Q: What does r2SCAN+rVV10 give for the reaction O-Zr(C5H5)(OH)2* + H2O → O-Zr(OH)3* + CpH (co-reactant's ligand exchange; following O-H* + ZrCp(NMe2)3 → O-Zr(C5H5)(NMe2)2* + HNMe2 and then O-Zr(C5H5)(NMe2)2* + H2O → O-Zr(C5H5)(NMe2)(OH)* + HNMe2 and then O-Zr(C5H5)(NMe2)(OH)* + H2O → O-Zr(C5H5)(OH)2* + HNMe2; the grafted Zr is bonded to one O of the surface) on (101) face of α-cristobalite (SiO₂) bearing 4.9 single silanols (≡Si–OH) per square nanometre (1.63 nm² supercell) (remark: this method missed its lab check on barriers; a higher saddle may lie on the way; a lower path may exist)?
A: The energy barrier relative to the adsorbed reactants is 1.10 eV, the E_TS relative to the separated reactants is 0.27 eV, the reverse barrier height measured from the adsorbed product state is 0.52 eV and the overall barrier E_b (biggest climb from any state to a downstream state, up to and including desorption) is 1.17 eV.